DFT results

Compound; Space group; System; Functional; Remark; Result
BaSrCdPBi; Cmc21; (100) surface, 6.9 Å film; BEEF-vdW; -; CBM depth below vacuum 3.5 eV
monoclinic BaO12Sr3Zr4; Pm; neutral O vacancy defect (site 1 of 8), 40-atom supercell, referenced to the pure elements; HSE; doubtful: it includes the strain energy of another functional's geometry; formation energy E_f 6.8 eV